DFT results

Q: What does DFT (r2SCAN) give for an In atom (bonded to 6 O; to 5 O without the defect; 2.86 Å from the defect) at interstitial H (charge -1; as a hydroxyl; nearest metals Ga at 2.5 Å, In at 2.7 Å, In at 2.9 Å, In at 2.9 Å and In at 2.9 Å) in a-In–Ga–Zn–O with cation ratio In:Ga:Zn = 10:1:1 (remark: such values missed their lab check, which had only other elements; a learned potential made the glass; metals trap two of the electrons, and in HSE06 such forms are almost never as stable as charge +1)?
A: The quadrupole coupling constant C_Q of ¹¹⁵In is -205 MHz and the electric-field-gradient (EFG) asymmetry η is 0.52.

Task: estimate the HISS result for Sn on Hf's site next to interstitial Li in monoclinic HfO2 (P21/c) (net spin 0 μB at charge +1 and 1 μB at charge 0) (remark: one charge is never the lowest (negative U); such values missed their lab check).
Answer: vertical optical ionization energy, electron to the conduction band, initial charge state 0 2.82 eV

Task: estimate the transition-state theory with Eckart tunneling on PBE0-D3(BJ)//ωB97X-D3(BJ) result for the gas-phase protolysis Cu(P(CH3)3)Cp + HI → Cu(P(CH3)3)I + CpH (remark: the same calculation in ωB97M-V missed its lab check on rates).
Answer: log10 k at 100 °C (high-pressure limit, k in cm³ molecule⁻¹ s⁻¹) -13.1, log10 k at 200 °C (high-pressure limit, k in cm³ molecule⁻¹ s⁻¹) -13.3, log10 k at 300 °C (high-pressure limit, k in cm³ molecule⁻¹ s⁻¹) -13.4 and log10 k at 400 °C (high-pressure limit, k in cm³ molecule⁻¹ s⁻¹) -13.4

Q: What does rev-vdW-DF2 with HSE06 band edges give for calcium at the titanium position in tetragonal barium titanate (P4mm, tetragonal) (with the pure elements as reservoirs) (remark: the perfect host is probably unstable at 0 K; not checked against measurements)?
A: The E_form (EF at midgap) is 3.33 eV and the energetically most favorable charge state, Fermi level halfway between VBM and CBM is -2 e.